Simulation summary

We ran PBEsol ΔSCF on r2SCAN+rVV10 geometries on an O atom (bonded to H and P; accepting an H bond from O, donating an H bond to O) of intact adsorbed BuPO3H2 on non-crystalline Al2O3 carrying 7.2 OH per nm² of surface (areal coverage of 0.45 per square nanometer) (remark: not checked against measurements; one small patch, and a learned potential made the glass; the surface is metastable, as it has a lower form) and found that its core-level O 1s binding-energy shift (relative to O bonded to H and P in gaseous BuPO3H2) is -1.09 eV.
We ran PBEsol ΔSCF on HSE06 geometries on an O atom (bonded to 3 Hf at 2.04 to 2.10 Å; 2.5 Å from the defect's centre; 3.3 Å into the amorphous HfO2 from the SiO2/HfO2 interface nearest the channel's upper face) at an O vacancy (charge 0; 1.1 Å into the amorphous HfO2 from the SiO2/HfO2 interface nearest the channel's upper face) in a stack of HfO2/SiO2 on Si(001) (remark: atoms' shifts narrowly missed their lab check; one small model of the interface; a final state kept from drawing electrons into an empty level; includes this model's interface dipole) and found that its O 1s core-level shift (CLS) referenced to the mean binding energy within the a-SiO2 on the channel's upper side in the absence of the defect is -1.50 eV, its initial-state term of the O 1s binding-energy shift relative to the average line in the amorphous SiO2 on the channel's top face without the defect is -0.15 eV and its screening contribution to the O 1s CLS vs. the mean line in defect-free amorphous SiO2 on the upper face of the channel is -1.35 eV.
We ran PBEsol ΔSCF on r2SCAN geometries on an O atom (bonded to 3 Al at 1.73 to 1.90 Å; 2.8 Å from the defect's centre; 3.5 Å into the amorphous Al2O3 from the electrode's outer plane) at interstitial O (1.7 Å into the amorphous Al2O3 from the electrode's outer plane) in a stack of TiN(001)/amorphous Al2O3/TiN(001) with an excess of 5.2 O atoms nm⁻² (remark: atoms' shifts narrowly missed their lab check; one small model of the interface; the stack has a lower, rebuilt form; includes a wider rearrangement of the stack; atoms move off their sites; the shift's zero is unsure by a few tenths of an eV) and found that its EB(O 1s) − ⟨EB⟩(O 1s in defect-free amorphous Al2O3, 3–5.5 Å from the metal) is -0.23 eV, its initial-state component of the O 1s CLS vs. the mean line in defect-free a-Al2O3 at 3–5.5 Å from the metal is -0.21 eV and its total minus initial-state O 1s binding-energy shift, both referenced to the average 3–5.5 Å from the metal in amorphous Al2O3 without the defect is -0.02 eV.
We ran r2SCAN ΔSCF on a Ge-for-La substitution (Ge_La) in hexagonal lanthanum sesquioxide (charge -3, atom: O with 1 Ge at 2.09 Å and 5 La at 2.60 to 2.90 Å, 2.1 Å from the defect) (remark: such values missed their lab check) and found that its O 1s BE shift referenced to the same crystallographic site in the pristine host is 0.31 eV, its O 1s XPS chemical shift vs. the mean of all oxygen sites in the defect-free crystal is 0.04 eV, its initial-state O 1s binding-energy shift with respect to the corresponding site in the pristine crystal is 0.41 eV and its screening contribution to the O 1s binding-energy shift with respect to the corresponding site in the pristine crystal is -0.10 eV.
When an O atom (in O3Ru; bonded to Ru, and to Si of the surface; O-Ru 2.10 Å, O-surface Si 1.58 Å) of reacted RuO4 (split into O3Ru (on Co and Si) and O (on Co and Si)) on bare CoSi2(111) slab whose topmost trilayer is Si–Co–Si (areal coverage of 0.91 per square nanometer) is calculated with RPBE ΔSCF on r2SCAN+rVV10 geometries (remark: not checked against measurements; other products may be lower), the O 1s binding energy shift relative to O bonded to Ru in gas-phase RuO4 (work function of the adsorbate-free surface added) is -5.11 eV.
We ran r2SCAN ΔSCF on r2SCAN+rVV10 geometries on an O atom (in C5H2F6O2; bonded to H and C; donating an H bond to O) of reacted hexafluoroacetylacetone (enol) (inserted into a surface Si-Si bond) on Si(100)-(2×1), with one F on each dimer atom (coverage 0.85 per nm²) (remark: not checked against measurements; other products may be lower) and found that its core-level O 1s binding-energy shift relative to O bonded to H and C in gaseous Hhfac is -1.16 eV, its initial-state part of the O 1s shift (relative to O bonded to H and C in gaseous Hhfac) is -0.04 eV and its final-state (screening) part of the O 1s shift (relative to O bonded to H and C in gaseous Hhfac) is -1.12 eV.
We ran PBEsol ΔSCF on HSE06 geometries on an O atom (bonded to 1 Si at 1.70 Å and 2 Al at 1.85 to 1.94 Å; 4.7 Å from the defect's centre; 0.8 Å into the amorphous Al2O3 from the interface) at an O vacancy (charge +2; 2.6 Å into the amorphous Al2O3 from the interface) in a stack of Al2O3 on SiO2 (both amorphous) (remark: atoms' shifts narrowly missed their lab check; one small model of the interface) and found that its O 1s core-level shift relative to the same atom in the defect-free structure is 2.68 eV, its initial-state component of the O 1s CLS vs. the same atom in the defect-free cell is 2.78 eV and its ΔEB^final(O 1s), screening term only, vs. the same atom without the defect is -0.10 eV.
When an O atom (of a hydroxyl; neighbours Zn at 2.05 Å (which has 4 O), Zn at 2.15 Å (4 O), In at 2.30 Å (5 O); H at 0.970 Å; 0.97 Å from the defect) at interstitial H (charge -1; as a hydroxyl; nearest metals Zn at 2.6 Å, Zn at 2.7 Å, Ga at 2.7 Å, In at 2.8 Å and Ga at 2.9 Å) in a-InGaZnO (In:Ga:Zn = 1:3:2) is calculated with r2SCAN ΔSCF (remark: a learned potential made the glass; metals trap two of the electrons, and in HSE06 such forms are almost never as stable as charge +1; without the cell's charged background, about 0.2 eV higher per unit of positive charge), the O 1s core-level binding energy shift relative to the O average in the defect-free film is 0.45 eV.
When the O atom (of those within 4 Å) whose 1s level changes most at an O vacancy (charge +2) in a-InGaZnO (In:Ga:Zn = 2:3:1) is calculated with r2SCAN ΔSCF (remark: not checked against measurements; a learned potential made the glass; without the cell's charged background, about 0.2 eV higher per unit of positive charge; some sites include a lasting rearrangement of the glass), the mean O 1s core-level binding-energy shift over 36 sites (relative to the O mean in the defect-free film) is 0.40 eV, the shift in O 1s core-electron binding energy (ΔCEBE) from the O average of the film without defects, minimum of 36 sites is -0.71 eV, the maximum ΔEB(O 1s) over 36 sites, referenced to the mean for O in the defect-free film is 1.34 eV, the O 1s core-level binding energy shift relative to the O average in the defect-free film, averaged over the 8 sites bonded to 2 In and 1 Ga is 0.02 eV, the avg. ΔBE(O 1s) (5 sites bonded to 2 In + 1 Ga + 1 Zn, vs. mean O BE of the defect-free film) is 0.40 eV and the O 1s core-level binding energy shift relative to the O average in the defect-free film, averaged over the 7 sites bonded to 1 In and 2 Ga is 0.70 eV.
We ran LAK ΔSCF on r2SCAN geometries on an O atom (bonded to 2 Hf at 2.02 to 2.15 Å and 1 Zr at 2.03 Å; 3.1 Å from the defect's centre; 4.2 Å into the orthorhombic Hf0.5Zr0.5O2 from the electrode's outer plane that the polarization points away from) at Si on Zr's site (3.2 Å into the orthorhombic Hf0.5Zr0.5O2 from the electrode's outer plane that the polarization points away from) in a stack of TiN(111)/Hf0.5Zr0.5O2 (orthorhombic)/TiN(111) + 5.6 O/nm² (remark: atoms' shifts narrowly missed their lab check; one small model of the interface; the oxide has a head-to-head domain wall; the shift's zero is unsure by a few tenths of an eV) and found that its ΔEB(O 1s) relative to the mean defect-free o-Hf0.5Zr0.5O2 line at 3–5.5 Å from the metal is -0.59 eV.
When a vacancy of O next to a vacancy of O in ZrSiO4 (space group I41/amd) (charge -2, atom: O with 1 Si at 1.59 Å and 1 Zr at 2.02 Å, 4.3 Å from the defect) is calculated with PBEsol ΔSCF on r2SCAN geometries (remark: such values missed their lab check), the O 1s binding energy shift with respect to the pristine bulk is -1.20 eV.
When an O atom (neighbours Ga at 1.83 Å (which has 4 O), Ga at 1.93 Å (5 O), Ga at 1.97 Å (4 O); 3.03 Å from the defect) at an O vacancy (charge 0; the missing O was bonded to 3 Ga; nearest metals Ga at 1.4 Å, Ga at 1.7 Å, Ga at 2.3 Å, Ga at 3.3 Å and Ga at 3.4 Å) in glassy Ga2O3 is calculated with HSE06 ΔSCF on r2SCAN geometries (remark: not checked against measurements; a learned potential made the glass; includes a lasting rearrangement of the glass), the O 1s core-level binding energy shift relative to the O average in the defect-free film is -0.56 eV.
When an O atom (bonded to 1 H at 0.99 Å and 3 Hf at 2.23 to 2.66 Å; bonded to the added H; 2.8 Å into the amorphous HfO2 from the electrode's outer plane) at H on O's site (1.9 Å into the amorphous HfO2 from the electrode's outer plane) in a stack of amorphous HfO2 MIM capacitor with Pt(111) electrodes is calculated with LAK ΔSCF on r2SCAN geometries (remark: atoms' shifts narrowly missed their lab check; one small model of the interface; the stack has a lower, rebuilt form; includes a wider rearrangement of the stack; atoms move off their sites), the O 1s core-level shift relative to the same atom in the defect-free structure is 1.40 eV.
When an O atom (bonded to 2 Si at 1.62 to 1.64 Å with an angle of 114°; 2.5 Å from the defect's centre; 4.4 Å into the amorphous SiO2 from the interface) at an O vacancy (charge 0; 5.7 Å into the amorphous SiO2 from the interface) in a stack of interface model of orthorhombic Hf0.5Zr0.5O2(100) on a-SiO2 is calculated with r2SCAN ΔSCF on HSE06 geometries (remark: atoms' shifts narrowly missed their lab check; one small model of the interface; the alloy is an ordered stand-in; includes this model's interface dipole), the O 1s core-level binding energy shift, referenced to the mean line inside orthorhombic Hf0.5Zr0.5O2 without the defect is 1.35 eV.
We ran PBEsol ΔSCF on r2SCAN+rVV10 geometries on an O atom (bonded to C) of intact adsorbed CO2 on aminated monoclinic HfO2(001), with 3.8 bridging NH2 and 3.8 bridging OH per nm² (coverage 0.95 per nm²) (remark: not checked against measurements; the surface is metastable, as it has a lower form; at best metastable, as a reacted form is lower) and found that its O 1s binding energy shift relative to O bonded to C in gas-phase CO2 is -5.72 eV.
When an O atom (bonded to 1 C at 1.45 Å and 1 Si at 1.64 Å with an angle of 124°; 3.1 Å from the defect's centre; 1.1 Å into the amorphous SiO2 from the interface) at interstitial H (charge 0; spin moment 1 μB; 0.1 Å into the 4H-SiC from the interface) in a stack of SiO2-covered 4H-SiC(1-100) is calculated with HSE06 ΔSCF (remark: atoms' shifts narrowly missed their lab check; one small model of the interface; the mean of any spin-split line), the ΔEB(O 1s) referenced to the average line position inside the a-SiO2 layer without the defect is -0.48 eV.
When an O atom (neighbours In at 2.12 Å (which has 5 O), In at 2.19 Å (4 O), In at 2.33 Å (5 O), Zn at 2.37 Å (4 O); 2.43 Å from the defect) at an O vacancy (charge +2; the missing O was bonded to 3 In; nearest metals In at 2.3 Å, In at 2.5 Å, In at 2.8 Å, In at 3.2 Å and In at 3.2 Å) in a-In-Zn-O (cation ratio In:Zn = 5:1) is calculated with r2SCAN ΔSCF (remark: not checked against measurements; a learned potential made the glass; without the cell's charged background, about 0.2 eV higher per unit of positive charge), the O 1s core-level binding energy shift relative to the O average in the defect-free film is 1.04 eV.
When an O atom (neighbours Ga at 1.84 Å (which has 4 O), Ga at 1.88 Å (5 O), Zn at 1.94 Å (5 O); 2.48 Å from the defect) at interstitial H (charge -1; as H on metal; nearest metals Ga at 1.7 Å, Ga at 1.8 Å, Ga at 2.7 Å, Ga at 2.9 Å and Zn at 3.2 Å) in a-InGaZnO (In:Ga:Zn = 1:4:1) is calculated with LAK ΔSCF on r2SCAN geometries (remark: not checked against measurements; a learned potential made the glass; usually not the lowest form at this charge; without the cell's charged background, about 0.2 eV higher per unit of positive charge), the O 1s core-level binding energy shift relative to the O average in the defect-free film is -1.13 eV.
When an O atom (bonded to O and Si of the surface) of adsorbed atomic O on am-SiO2 with a surface F concentration of 4.1 at./nm² (areal coverage of 0.69 per square nanometer) is calculated with PBEsol ΔSCF on r2SCAN+rVV10 geometries (remark: not checked against measurements; one small patch, and a learned potential made the glass; the surface is metastable, as it has a lower form; a bond of the surface opens; less sure, as electrons probably drifted into a level that the hole pulls down), the ΔEB(O 1s) relative to O bound to 2 H in H2O(g) is -0.21 eV.
When an O atom (bonded to 2 Si at 1.62 Å with an angle of 132°; 3.3 Å from the defect's centre; 2.5 Å into the amorphous SiO2 from the interface) at a Si dangling bond (backed by three Si, a centre of the Pb family) with added F (charge 0; 0.1 Å into the Si from the interface) in a stack of SiO2 on Si(110) is calculated with HSE06 ΔSCF (remark: atoms' shifts narrowly missed their lab check; one small model of the interface), the ΔEB(O 1s) referenced to the average line position inside the a-SiO2 layer without the defect is -0.38 eV.
When an O atom (bonded to O, and to Ge of the surface) of intact adsorbed O3 on bare Si0.5Ge0.5(100) in the p(2×2) buckled-dimer reconstruction (areal coverage of 0.82 per square nanometer) is calculated with HSE06 ΔSCF on r2SCAN+rVV10 geometries (remark: not checked against measurements; one random arrangement of the alloy; at best metastable, as a reacted form is lower; less sure, as electrons probably drifted into a level that the hole pulls down), the chemical shift ΔEb of the oxygen 1s binding energy relative to oxygen bonded to oxygen in O3 vapour is -5.05 eV.
When an O atom (of a hydroxyl; neighbours In at 2.05 Å (which has 6 O), In at 2.12 Å (6 O); H at 0.978 Å; 0.98 Å from the defect) at interstitial H (charge +1; as a hydroxyl; nearest metals Ga at 2.3 Å, In at 2.5 Å, Zn at 2.5 Å, In at 2.8 Å and In at 3.4 Å) in glassy InGaZnO4 is calculated with HSE06 ΔSCF on r2SCAN geometries (remark: a learned potential made the glass; includes a lasting rearrangement of the glass; without the cell's charged background, about 0.2 eV higher per unit of positive charge), the O 1s core-level binding energy shift relative to the O average in the defect-free film is 0.55 eV.
We ran PBEsol ΔSCF on r2SCAN geometries on a pair made of an Al-for-Zr substitution and a La-for-Zr substitution (Al_Zr–La_Zr) in ordered Hf0.5Zr0.5O2 (space group Pc) (polar orthorhombic phase, Hf and Zr in alternate (001) planes, charge -2, atom: O with 1 Al at 1.85 Å, 1 Hf at 2.03 Å and 1 La at 2.30 Å, 1.8 Å from the defect) (remark: such values missed their lab check) and found that its O 1s BE shift referenced to the same crystallographic site in the pristine host is -0.52 eV and its O 1s XPS chemical shift vs. the mean of all oxygen sites in the defect-free crystal is -0.74 eV.
When an O atom (of a hydroxyl; neighbours Zn at 2.05 Å (which has 4 O), In at 2.13 Å (6 O), In at 2.26 Å (5 O); H at 0.983 Å; 0.98 Å from the defect) at interstitial H (charge -1; as a hydroxyl; nearest metals In at 2.4 Å, In at 2.5 Å, Zn at 2.6 Å, In at 2.7 Å and In at 2.8 Å) in a-In-Zn-O (cation ratio In:Zn = 2:1) is calculated with HSE06 ΔSCF on r2SCAN geometries (remark: a learned potential made the glass; it may ionize in a larger cell; metals trap two of the electrons, and in HSE06 such forms are almost never as stable as charge +1; includes a lasting rearrangement of the glass; without the cell's charged background, about 0.2 eV higher per unit of positive charge), the O 1s core-level binding energy shift relative to the O average in the defect-free film is 1.25 eV.
When an O atom (neighbours Ga at 1.86 Å (which has 4 O), Zn at 1.98 Å (4 O), Zn at 2.06 Å (4 O), In at 2.25 Å (6 O)) in a-InGaZnO (In:Ga:Zn = 2:1:3) (defect-free, melt-quenched sample 6) is calculated with r2SCAN ΔSCF (remark: not checked against measurements; a learned potential made the glass), the O 1s core-level binding energy shift relative to the O average in the defect-free film is 0.57 eV.
When an O atom (of a hydroxyl; neighbours Zn at 2.03 Å (which has 4 O), Zn at 2.04 Å (4 O), In at 2.42 Å (6 O); H at 1.001 Å; 1.0 Å from the defect) at interstitial H (charge -1; as a hydroxyl; nearest metals Zn at 2.4 Å, Zn at 2.4 Å, In at 2.6 Å, Zn at 2.7 Å and In at 2.9 Å) in a-In-Zn-O (cation ratio In:Zn = 1:5) is calculated with r2SCAN ΔSCF (remark: a learned potential made the glass; it may ionize in a larger cell; metals trap two of the electrons, and in HSE06 such forms are almost never as stable as charge +1; without the cell's charged background, about 0.2 eV higher per unit of positive charge), the O 1s core-level binding energy shift relative to the O average in the defect-free film is 1.01 eV.
We ran r2SCAN ΔSCF on r2SCAN+rVV10 geometries on an O atom (bonded to N of the surface) of reacted O3 (split into H2NO (with NH2 from the slab, with no bond to the surface) and O2 (on Ga)) on (NH2 + H)/GaN(10-10) (one Ga-NH2 bond per top Ga, one N-H bond per top N) (areal coverage of 1.01 per square nanometer) (remark: not checked against measurements; other products may be lower; less sure, as electrons probably drifted into a level that the hole pulls down) and found that its chemical shift ΔEb of the oxygen 1s binding energy relative to oxygen bonded to oxygen in O3 vapour is -4.73 eV and its final-state relaxation contribution to the O 1s chemical shift referenced to O bonded to O in the free O3 molecule is -2.93 eV.
We ran r2SCAN ΔSCF on an O atom (of a hydroxyl; neighbours In at 2.14 Å (which has 5 O), In at 2.30 Å (5 O), In at 2.34 Å (5 O); H at 0.991 Å; 0.99 Å from the defect) at an O vacancy holding two H (charge +2; as one H on metal and a hydroxyl; the missing O was bonded to 4 In; nearest metals In at 2.1 Å, In at 2.3 Å, In at 2.5 Å, In at 2.6 Å and Ga at 3.3 Å) in amorphous In-Ga-Zn oxide (In:Ga:Zn = 4:1:1) (remark: a learned potential made the glass; without the cell's charged background, about 0.2 eV higher per unit of positive charge) and found that its O 1s core-level binding energy shift relative to the O average in the defect-free film is 1.75 eV.
When an O atom (of a hydroxyl; neighbours Zn at 2.06 Å (which has 4 O), In at 2.16 Å (5 O), In at 2.30 Å (6 O); H at 1.019 Å; 1.02 Å from the defect) at interstitial H (charge +1; as a hydroxyl; nearest metals Zn at 2.3 Å, Zn at 2.4 Å, In at 2.6 Å, In at 2.8 Å and In at 2.9 Å) in a-In-Zn-O (cation ratio In:Zn = 1:3) is calculated with HSE06 ΔSCF on r2SCAN geometries (remark: a learned potential made the glass; without the cell's charged background, about 0.2 eV higher per unit of positive charge), the O 1s core-level binding energy shift relative to the O average in the defect-free film is 1.60 eV.
We ran PBEsol ΔSCF on r2SCAN geometries on an O atom (bonded to 3 Zr at 2.14 to 2.18 Å; 2.4 Å from the defect's centre; 3.9 Å into the amorphous ZrO2 from the electrode's outer plane) at an O vacancy (1.9 Å into the amorphous ZrO2 from the electrode's outer plane) in a stack of TiN(001)/amorphous ZrO2/TiN(001) with an excess of 5.2 O atoms nm⁻² (remark: atoms' shifts narrowly missed their lab check; one small model of the interface; a lower structure may be missing) and found that its O 1s core-level shift relative to the same atom in the defect-free structure is 0.13 eV, its initial-state component of the O 1s CLS vs. the same atom in the defect-free cell is 0.29 eV and its ΔEB^final(O 1s), screening term only, vs. the same atom without the defect is -0.16 eV.
We ran HSE06 ΔSCF on r2SCAN geometries on an O atom (of a hydroxyl; neighbours Ga at 1.85 Å (which has 4 O), In at 2.25 Å (4 O); H at 0.973 Å; 0.97 Å from the defect) at interstitial H (charge -1; as a hydroxyl; nearest metals Ga at 2.5 Å, Ga at 2.6 Å, In at 2.7 Å, In at 3.2 Å and Ga at 3.2 Å) in a-In-Ga-O (cation ratio In:Ga = 1:2) (remark: a learned potential made the glass; metals trap two of the electrons, and in HSE06 such forms are almost never as stable as charge +1; without the cell's charged background, about 0.2 eV higher per unit of positive charge) and found that its O 1s core-level binding energy shift relative to the O average in the defect-free film is 0.91 eV.
When an O atom (neighbours Ga at 1.97 Å (which has 6 O), In at 2.14 Å (6 O), In at 2.23 Å (6 O), In at 2.47 Å (5 O); 3.54 Å from the defect) at an O vacancy holding one H (charge -1; as H on metal; the missing O was bonded to 3 In and 1 Ga; nearest metals Ga at 1.7 Å, In at 2.0 Å, In at 2.4 Å, In at 2.7 Å and In at 2.9 Å) in a-In-Ga-O (cation ratio In:Ga = 1:1) is calculated with HSE06 ΔSCF on r2SCAN geometries (remark: not checked against measurements; a learned potential made the glass; the structure isn't a minimum in HSE06; it may ionize in a larger cell; metals trap two of the electrons, and in HSE06 such forms are almost never as stable as charge +1; without the cell's charged background, about 0.2 eV higher per unit of positive charge), the O 1s core-level binding energy shift relative to the O average in the defect-free film is -1.00 eV.